Calculated properties

Mn6InGaC2 (Fm-3m), 1 + 1 superlattice by PET-OMat-S (machine-learned potential) => volume 12 A^3/atom
Ni4Si3Ge (No. 6) by PBE => average distance from Ni to its 10 nearest neighbors 2.518 angstrom
SnPbSTe (Pm), 2 + 2 superlattice by PBE => calculated density 6.247 g cm⁻³, average distance from each atom to its closest neighbor 2.853 angstrom, a-axis lattice constant 4.580 angstrom, unit-cell parameter b 4.360 angstrom, unit-cell edge length c 12.95 angstrom, cell angle beta (conventional cell) 93.13 °
ZnSnSbAs (I212121), 1 + 1 superlattice by PBEsol => volume 28 A^3/atom
GaAlP2 (No. 156), SL with (m, n) = (1, 1) by PBE => calculated density 3.156 g cm⁻³, average distance from each atom to its closest neighbor 2.381 angstrom, a-axis lattice constant 3.884 angstrom, unit-cell edge length c 6.389 angstrom, average distance from Al to its 4 nearest neighbors 2.381 angstrom, average distance from Ga to its 4 nearest neighbors 2.387 angstrom
Ga3InAs2Sb2 (No. 6) by PET-OMAD-S (machine-learned potential) => bulk modulus 53 GPa
HfSTe, sheet by LDA (remark: doubtful: the gap is so narrow that the bands may be crossed or inverted) => theoretical bandgap energy 0.0 eV
Zn4Ni3Mn (No. 123) by WC => net spin moment 0.4 μ_B/atom
MnNF (No. 65) by PBEsol => volume 10 A^3/atom
PtCs2C2 (No. 164) by PBEsol => effective mass of electrons 0.31 m_e
VAsBr, atomically thin sheet by PBE+D3(BJ) => a-axis lattice constant 3.310 angstrom, average distance from each atom to its closest neighbor 2.519 angstrom, vertical distance between the top and bottom atoms 3.321 angstrom
CdCl2, atomically thin sheet, parallel-stacked bilayer, Cl on top of Cd by r2SCAN+D3(BJ) => electron affinity (EA) 3.9 eV
Al2Pt2SrBa (No. 25), SL with (m, n) = (2, 2) by PBEsol => N(E) within ~0.4 eV of EF 0.647 states/eV per atom
IrGaRe6 (No. 129), SL with (m, n) = (2, 2) by PBEsol => enthalpy of formation 0.1 eV atom⁻¹
PdCuSnBi (P3m1) by PBEsol => theoretical bandgap energy 0.0 eV
W4NbTa (No. 65), SL with (m, n) = (1, 1) by MACE-MPA-0 (machine-learned potential) => bulk modulus 320 GPa